α-cristobalite SiO<sub>2</sub>(101) surface with 4.9 single silanol groups per nm², band of the skeletal bend at C bonded to Mo and O (mixed with the skeletal bend at Mo bonded to five C and O; the 3rd highest in wavenumber of 4 such; one mode per cell) at the reacting site after the step Mo(CO)6 → Mo(CO)5* + CO, cell area 1.6 nm² by r2SCAN+rVV10 (remark: not checked against measurements; the product may have lower forms) -> integrated IR absorption intensity per cell, polarised along the surface normal 0.6 km/mol
otherwise H-terminated Si(001)-2×1, band of the bend of GeH bonded to Ge and two Si (4 modes per cell) at the reacting site after the step Cl* + H* → HCl(g) (with one atom from each of two neighbouring top atoms that aren't dimerised (GeH-Cl and GeH-H); each site atom also has an outer H), cell area 2.4 nm² by rev-vdW-DF2 (remark: not checked against measurements; the product may have lower forms) -> integrated IR absorption intensity per cell, polarised along the surface normal 0.3 km/mol